amorphous InGaZnO4 (cooled at 3 K/ps), O atom (bonded to 1 In and 2 Zn; 3.75 Å from the defect) at interstitial H (charge +1; as a hydroxyl; nearest metals Ga at 2.5 Å, In at 2.7 Å, Ga at 2.9 Å, In at 3.1 Å and Zn at 3.1 Å) by LAK on r²SCAN geometries (remark: such values missed their lab check; a learned potential made the glass) => oxygen-17 quadrupolar coupling C_Q 3.99 MHz
H2O(a) + O(a) → 2 OH(a) step on the Ti5Si3(0001) slab with both Si and Ti in the terminating layer by r²SCAN+rVV10//rev-vdW-DF2 (remark: the same calculation in rev-vdW-DF2 missed its lab check; run without spin, with rev-vdW-DF2's change with spin added; the program warned about an electronic state; an adsorbed atom has sunk below the surface; the barrier may be too low, as DFT didn't follow the whole path) => activation energy relative to the separately adsorbed reactants 0.91 eV
Sc/F co-doped SrZrO3 perovskite (1 Sc replacing Zr and 1 F replacing O per 8 f.u.), lowest arrangement found, stress-free, space group P1 by DFT-PBEsol (remark: not checked against measurements) => frequency of the lowest optical mode at Γ in the 40-atom cell without LO-TO splitting 73 cm⁻¹, highest optic-mode wavenumber at the Brillouin-zone centre (cell of 40 atoms, LO–TO splitting omitted) 773 cm⁻¹
a-In-Zn-O (cation ratio In:Zn = 1:1), O atom (bonded to 3 In and 1 Zn; 3.28 Å from the defect) at interstitial H (charge -1; as a hydroxyl; nearest metals Zn at 2.5 Å, Zn at 2.7 Å, In at 2.8 Å, In at 2.8 Å and In at 3.0 Å) by DFT (r2SCAN) (remark: not checked against measurements; a learned potential made the glass; it may ionize in a larger cell; metals trap two of the electrons, and in HSE06 such forms are almost never as stable as charge +1; without the cell's charged background, about 0.2 eV higher per unit of positive charge; with the core hole its sign may differ) => ΔE_B(O 1s, initial state) with respect to the pristine-film O average -0.40 eV, initial-state contribution to the O 1s binding energy shift, referenced to the same atom with no defect present -0.03 eV
the aqueous cleavage of the Si-N bond of Si(NH2)2F-NHSiH3 (a cluster model of silicon nitride) by HF2⁻, 6 further explicit waters, etchant at 1 mol/L, associative path by ωB97M-V/SMD//B3LYP-D4 (remark: this method missed its lab check) => ΔE_elec of the adduct intermediate Int3 vs. separated reactants -130.7 kJ/mol, electronic energy of transition state 4 (2 H transfers) vs. separated reactants -80.1 kJ/mol, electronic energy ΔE of the fourth reaction intermediate (adduct) referenced to infinitely separated reactants -102.4 kJ/mol, electronic energy of TS5 (Si–N bond cleavage) relative to the separated reactants -78.1 kJ/mol
a-Ga-Zn-O (cation ratio Ga:Zn = 1:5), Zn atom (bonded to 4 O; 2.92 Å from the defect) at an O vacancy (charge 0; the missing O was bonded to 4 Zn; nearest metals Zn at 1.5 Å, Zn at 1.7 Å, Zn at 2.4 Å, Zn at 2.9 Å and Zn at 3.0 Å) by HSE06 on r²SCAN geometries (remark: such values missed their lab check; a learned potential made the glass; includes a lasting rearrangement of the glass; the sign means little, as η is near 1) => C_Q(⁶⁷Zn) -46.3 MHz
amorphous In-Ga-Zn oxide (In:Ga:Zn = 2:3:1), Zn atom (bonded to 4 O; 2.77 Å from the defect) at interstitial H (charge -1; as a hydroxyl; nearest metals Ga at 2.3 Å, Zn at 2.5 Å, Zn at 2.8 Å, Ga at 2.9 Å and In at 2.9 Å) by DFT (r2SCAN) (remark: such values missed their lab check; a learned potential made the glass; it may ionize in a larger cell; metals trap two of the electrons, and in HSE06 such forms are almost never as stable as charge +1) => C_Q(⁶⁷Zn) -16.7 MHz, η_Q 0.51
zircon-type ZrSiO4, interstitial tungsten atom (W_i), in the lowest form on its migration path by DFT (r2SCAN) (remark: not checked against measurements) => defect relaxation volume in charge state +2 at E_F = E_VBM 14.1 Å³, relaxation volume (charge state +2, electron reservoir at the CBM) 22.9 Å³
gas-phase reaction of IrCl3 with SiH2Cl2 giving the oxidative-addition product IrH(SiHCl2)Cl3 by transition-state theory with Eckart tunneling on PBE0-D3(BJ)//ωB97X-D3(BJ) (remark: the same calculation in ωB97M-V missed its lab check on rates; overstated, as the saddle lies below the reactants; may be far slower at low pressure; another path may be far faster; strong spin-orbit coupling is left out) => log10 k_HPL at 100 °C (k in cm³/molecule/s) -10.7, log10 k_HPL at 200 °C (k in cm³/molecule/s) -11.6, log10 k_HPL at 300 °C (k in cm³/molecule/s) -12.2, log10 k_HPL at 400 °C (k in cm³/molecule/s) -12.6
Zr segregant at the Ti-terminated Rh(111)/TiN(111) coincidence interface, substituting on the most compressed Rh site, one solute atom per 1.00 nm², matched at 16:13 surface cells, rotated by 13.9°, TiN strained by -0.4% and -0.4% by DFT (r2SCAN) (remark: not checked against measurements; an idealized interface, with no sites tried inside the TiN) => solute binding energy relative to a substitutional site in bulk Rh, negative if bound 0.29 eV
germanium dangling bond back-bonded to three germanium atoms near the interface of GeO2 with Ge(001), 1.5 Å into the Ge from interface 2, total charge 0, reaction: Ge• + NH3 → Ge-NH2 + H by r²SCAN+rVV10 (remark: one path at one site in one model; the bonds that change differ from those named; the released atom ends up bonded, not free; not checked against measurements) => E_IS relative to neutral DB + NH3(g) -0.37 eV, transition-state energy relative to the isolated neutral dangling bond and gas-phase NH3 0.99 eV
amorphous In-Ga-Zn oxide (In:Ga:Zn = 1:1:4), interstitial H (charge 0; as H on metal; nearest metals Zn at 1.7 Å, In at 2.0 Å, Zn at 2.7 Å, In at 2.8 Å and Zn at 3.2 Å) by hybrid DFT (HSE06) (remark: not checked against measurements; a learned potential made the glass; the structure isn't a minimum in HSE06) => energy relative to the mean of the two neighbouring charge states, positive if this form is never stable, counting only the hydride at -1 2.39 eV
the reaction SiH4* → SiH3* + H* on Si-terminated PtSi(011) (axes b < a < c) precovered with 15.8 Si per nm², 1.58 nm² cell by RPBE//rev-vdW-DF2 (remark: the search may have missed a lower arrangement of the layer; the reactant is unbound in this method, so this means little) => barrier height from the adsorbed reactant to the transition state 0.62 eV
fluorinated (111) surface of cubic bixbyite Y2O3, 3.1 F atoms/nm², reaction Y* + 3 F* + 2 PMe3(g) → Y vacancy + YF3(PMe3)2(g) at a top Y atom (originally bonded to 3 O and 3 F), 1.94 nm² cell by rev-vdW-DF2//r²SCAN+rVV10 (remark: not checked against measurements) => overall reaction energy per removed atom 5.93 eV
hydroxylated α-Al2O3(0001) surface with 15.3 bridging OH groups per nm², surface O atom (bonded to H and Al, and to Al of the adsorbate; donating an H bond to O; 0.2 Å above the adsorbate-free surface's top heavy atom) beside the adsorbed product of the step O-AlMe2* + H2O2 → O-AlMe(OMe)* + H2O (earlier: AlMe3 monomer binds at O-H and loses Me as CH4), coverage 0.73 per nm² by PBEsol ΔSCF on r²SCAN+rVV10 geometries (remark: its lab check passed, but had no case like this; the product may have lower forms) => BE(O 1s) relative to E_vac of the surface prior to adsorption (single-line experimental calibration) 536.17 eV, ΔBE(O 1s) vs. the substrate peak 1.83 eV
N-decorated O vacancy near the interface of amorphous HfO2 on amorphous InGa3Zn2O8, 0.7 Å into the amorphous InGa3Zn2O8 from interface 1 by hybrid DFT (HSE06) (remark: one site in one model; a nearby site is lower; a lower state of another sort isn't counted; a lower structure may be missing; includes a wider rearrangement of the stack; an unsure charge correction; not checked against measurements) => passivation energy with respect to molecular N2 for E_F at midgap of amorphous InGa3Zn2O8 (exothermic < 0) -1.14 eV, reaction energy for passivating the defect with NH3 and liberating 3/2 H2, Fermi level at the middle of the amorphous InGa3Zn2O8 band gap (exothermic negative) -0.03 eV